Calculated properties

Task: estimate the r2SCAN+rVV10 result for Ta3Te2 (space group Cmme).
Answer: magnetization M 0.0 Bohr magnetons per atom

Task: estimate the r2SCAN result for Na2CaTiS4 (space group P2).
Answer: magnetization M 0.0 Bohr magnetons per atom

Q: What does r2SCAN+rVV10 give for LiLuI3 (space group P6322)?
A: The magnetization M is 0.0 Bohr magnetons per atom.

Q: What does r2SCAN+rVV10 give for GaHf2AsTe2 (space group P-4m2)?
A: The magnetization M is 0.0 Bohr magnetons per atom.

Q: What does r2SCAN give for ScO(OH) (space group R3m)?
A: The magnetization M is 0.0 Bohr magnetons per atom.

Task: estimate the r2SCAN result for Li2MgSiS4 (space group I-42m).
Answer: magnetization M 0.0 Bohr magnetons per atom

Q: What does r2SCAN give for MgZnNBr (space group I212121)?
A: The magnetization M is 0.0 Bohr magnetons per atom.

Task: estimate the PBEsol result for Pt3Al5Si (space group Imm2).
Answer: magnetization M 0.0 Bohr magnetons per atom

Q: What does r2SCAN+rVV10 give for NaBr2Cl (space group P4/mmm)?
A: The magnetization M is 0.0 Bohr magnetons per atom.

Task: estimate the r2SCAN result for CuAl5Se8 (space group F-43m).
Answer: magnetization M 0.0 Bohr magnetons per atom

Task: estimate the r2SCAN+rVV10 result for alpha-KHF2 (space group I4/mcm).
Answer: magnetization M 0.0 Bohr magnetons per atom

Q: What does r2SCAN give for ScNbNi6 (space group Pmm2)?
A: The magnetization M is 0.0 Bohr magnetons per atom.